{"formula": "lithium nickel dioxide", "sg": "Cc, No. 9", "xc": "r2SCAN", "ρ [g/cm^3]": 4.82, "energy relative to competing phases [meV atom⁻¹]": 36, "cohesive energy of the solid [eV per atom]": 4.50, "measured": "LiNiO2 (R-3m): density = 4.8 g/cm³"}
{"formula": "FeSnSe2", "sg": "P-3m1, No. 164", "xc": "PBE", "ρ [g/cm^3]": 4.98, "energy relative to competing phases [meV atom⁻¹]": 72, "cohesive energy of the solid [eV per atom]": 3.64}
{"formula": "Sc2TcO5", "sg": "C2/m, No. 12", "xc": "r2SCAN", "ρ [g/cm^3]": 4.83, "cohesive energy of the solid [eV per atom]": 6.56}
{"formula": "TlScF4", "sg": "C2/c, No. 15", "xc": "r2SCAN+rVV10", "magnetic moment per atom [μ_B/atom]": 0.00}